DFT results

Calculations on Hf2TiNbGe2 [P-4m2] with PET-OMat-S (machine-learned potential) (remark: without LO-TO splitting) yield a highest-frequency Γ mode without LO–TO splitting of 321 cm-1.
With r²SCAN, we obtain for elpasolite Cs2KScCl6 [Fm-3m, No. 225] a mean electronic dielectric constant ε_∞ of 2.627, an orientationally averaged refractive index in the long-wavelength limit of 1.621 and an optical anisotropy Δn (n_e − n_o) of 0.000.
With DFT-LDA, we obtain for CaZnO2 [P-4m2, No. 115] an electron effective mass m* of 0.27 m₀.
With r²SCAN, we obtain for ordered Cd0.2Hg0.8S0.8Se0.2 [R3m, No. 160] (remark: without LO-TO splitting) a highest-frequency Γ mode without LO–TO splitting of 283 cm-1.
With r²SCAN, we obtain for vanadium dioxide [Fm-3m, No. 225] (remark: doubtful) a formation energy of -2.30 eV/atom. Experimentally, V2O4 (P21/c) has a formation enthalpy of -344 kcal/mol, or -2.49 eV/atom (298 K).
With r²SCAN, we obtain for AgCu2PSe4 [I-42m] a mean atomic volume of 21.8 Å³ per atom.
With PET-OMat-S (machine-learned potential), we obtain for Ba4PbTe5 [I4/mmm, No. 139] a polycrystalline shear modulus in the Voigt-Reuss-Hill approximation of 16.14 GPa, a VRH Young's modulus of 40.79 GPa, a C11 of 49.34 GPa, a C12 of 28.12 GPa, a C13 of 9.01 GPa and a C33 of 67.82 GPa.
With MACE-MPA-0 (machine-learned potential), we obtain for TaTiSi [I4/mmm, No. 139] (remark: without LO-TO splitting) a highest-frequency Γ mode without LO–TO splitting of 388 cm-1.
With DFT-LDA, we obtain for Pt4Pd [R-3m, No. 166] a DOS within ~0.2 eV of E_F of 1.753 states/eV per atom.
With r²SCAN, we obtain for Y4AgAu3Te2 [Imm2, No. 44] a bulk modulus K of 69 GPa.
With GGA-PBEsol, we obtain for YCo2Ni2Sn [Cmmm, No. 65] an energy of mixing ΔE_mix (reference states: YNi4Sn and YCo4Sn, both in space group Cmmm) of 46.26 meV per atom, a ν_H of 0.300, a longitudinal wave speed c_L in a polycrystal of 5.336 km/s, a polycrystalline transverse sound velocity of 2.852 km/s and a Θ_D (elastic) of 387.3 K.
Calculations on BaHfAs2 [R-3m, No. 166] with r²SCAN yield a lattice parameter along the a axis of 4.081 Å, a lattice parameter c of 22.14 Å, a crystallographic density D_x of 7.264 g/cm3 and an avg. NN distance r_NN of 2.889 Å.
Calculations on ordered BaZr0.5Ti0.5N2 [P4mm, No. 99] with GGA-PBEsol yield a lowest zone-centre optic mode frequency (negative when imaginary) of 78.41 cm-1.
Calculations on Sr3AsCl3 [Pm-3m, No. 221] with r²SCAN yield a harmonic average of the effective mass of holes over crystal directions of 0.426 m₀.
With r²SCAN, we obtain for Sr2Au3Ga [Pmm2] a lowest zone-centre optic mode frequency (negative when imaginary) of 48.64 cm-1.
With HSE, we obtain for Ag2HgSiTe2Se2 [Pc, No. 7] a calculated band gap of 1.03 eV.
With vdW-DF3-opt2, we obtain for ordered Hf0.5Ti0.5SnS2Se2 [P1, No. 1] a DOS within ~0.4 eV of E_F of 0.269 states/eV per atom and an energy of mixing ΔE_mix (reference states: TiSnS2Se2 and HfSnS2Se2, both in space group Cm) of 2.428 meV per atom.
With r²SCAN, we obtain for Zn2CdS2Se [P3m1] a mean atomic volume of 18.4 Å³ per atom.
Calculations on ordered Ta0.5Nb0.5As0.5P0.5 [Pc, No. 7] (+1.5% biaxial (010) strain at constant perpendicular cell length) with SOGGA (remark: without LO-TO splitting) yield a highest-frequency Γ mode without LO–TO splitting of 369 cm-1.
With MS2, we obtain for ordered Mg0.25Cd0.75S [P-43m, No. 215] (biaxially strained by -2.4% in the (001) plane) a total energy per atom referenced to zero strain of 4.866 meV per atom and a mean in-plane stress σ_∥ (positive = tensile) of -1.278 GPa.
With GGA-PBEsol, we obtain for zirconium germanate [I4_1/a, No. 88] a polycrystalline shear modulus in the Voigt-Reuss-Hill approximation of 92.12 GPa, a VRH Young's modulus of 243.0 GPa, a C11 of 407.1 GPa, a C12 of 174.7 GPa and a C13 of 136.9 GPa.
With HISS, we obtain for AlGe3C3N [Pm, No. 6] a longitudinal wave speed c_L in a polycrystal of 8.940 km/s, a polycrystalline transverse sound velocity of 5.515 km/s and a Θ_D (elastic) of 805.1 K.
Calculations on La4C4SO3 [Cm, No. 8] with HSE yield a calculated band gap of 3.65 eV.
With GGA-PBEsol, we obtain for CaIn3 [Pm-3m] a bulk modulus K of 43 GPa.